DFT results

| compound | symmetry | case | method | remark | result |
|---|---|---|---|---|---|
| YAg2GaS4 | P1 | - | r2SCAN with HSE06 band edges | - | n-type Fermi-level limit below the conduction band edge 0.88 eV |
| θ-tantalum(III) nitride | - | isolated Al solute atom | r2SCAN | it replaces Ta; with a chemical potential of -1.59 eV for the replaced atom | solution enthalpy referenced to the pure solute element 1.26 eV |
| BaMn2Ge2 | I4/mmm | neutral Ge vacancy, Ge-rich | r2SCAN | - | formation energy E_f 2.23 eV |
| A-type yttrium sesquioxide | - | - | r2SCAN with HSE06 band edges | - | p-type pinning energy E_pin(p) − E_VBM 1.52 eV; n-type Fermi-level limit below the conduction band edge 0.08 eV |